Computed values

K3 Nb1 O9 Ta2 in P-3m1, trigonal was studied in BLYP (remark: doubtful), where its hole mass (harmonic mean over directions) equals 1.451 m_e.
Within DFT (PBEsol), Na1 O4 P1 V1 in I-4, tetragonal (on the lattice of NaBVO4) is found to have a lowest optical phonon at the zone centre (negative if imaginary) of -89.96 cm⁻¹.
CsMg2Cd2P3 in R-3m was studied in HSE06 hybrid DFT, where its theoretical smallest direct gap equals 1.383 eV.
Hf1 Pd1 Zn4 in P6/mmm, hexagonal was studied in DFT (PBEsol), where its density of states within about 0.2 eV of the Fermi level equals 0.281 states/eV per atom, its shear modulus (Hill average) equals 59.63 GPa, its Young's modulus (Hill average) equals 155.7 GPa, its elastic constant C11 equals 233.3 GPa, its elastic constant C12 equals 82.93 GPa and its elastic constant C13 equals 88.79 GPa.
As1 H1 Mg2 in R-3m, rhombohedral (on the lattice of Mg2PH) was studied in TM, where its theoretical smallest direct gap equals 2.589 eV.
O3 Pd1 Te1 in P2_1/m, monoclinic (+1% biaxial strain in the (001) plane, other dimensions held) was studied in r²SCAN+rVV10 (remark: without LO-TO splitting), where its top optical phonon equals 706 cm⁻¹.
Within MACE-MPA-0 (machine-learned potential), Cu2 La1 Ni3 in P6/mmm, hexagonal is found to have an energy of formation of -0.26 eV per atom. When Cu2 La1 Ni3 (P6/mmm) is measured, the formation enthalpy is -128.3 kJ/mol (298 K).
N1 S3 Y4 in Cmmm, orthorhombic was studied in rSCAN, where its density of states within about 0.2 eV of the Fermi level equals 0.318 states/eV per atom.
In1 Li1 O4 Zn2 in I-42m, tetragonal was studied in optB88-vdW, where its lowest optical phonon at the zone centre (negative if imaginary) equals 127.2 cm⁻¹.
Within DFT (PBEsol), F6 Fe1 Sn1 in R-3, rhombohedral is found to have a net moment of 0.51 μB per atom.
Al1 Ba1 Bi2 Li1 in I-4m2, tetragonal was studied in r2SCAN meta-GGA (remark: doubtful: the gap is so narrow that the bands may be inverted), where its mean electron mass equals 0.04 electron masses.
Within HSE06 hybrid DFT, C2 Ta1 V2 in Immm, orthorhombic is found to have an energy of formation of -0.71 eV per atom.
Ga3 Si1 Sr1 in I4mm, tetragonal was studied in LAK (remark: doubtful), where its density of states within about 0.2 eV of the Fermi level equals 0.209 states/eV per atom.
Within SOGGA, rutile chromium dioxide in P4_2/mnm, tetragonal (remark: not the ground state) is found to have a density of states within about 0.2 eV of the Fermi level of 0.717 states/eV per atom and a largest spin moment on one atom of 1.737 μB.
Al3 In1 Mg2 Se8 in R-3m, rhombohedral was studied in r2SCAN meta-GGA, where its energy of formation equals -1.06 eV per atom.
Cd2 Mg1 S3 in P3m1, trigonal (+1.2% biaxial strain in the (0001) plane) was studied in DFT (PBEsol) (remark: without LO-TO splitting), where its top optical phonon equals 350 cm⁻¹.